Calculated properties

compound; symmetry; case; theory; root-mean-square displacement of Au along one axis at 298 K by r2SCAN [Å]
HfAuAl; Pnma, orthorhombic; element: Au; r2SCAN, harmonic; 0.077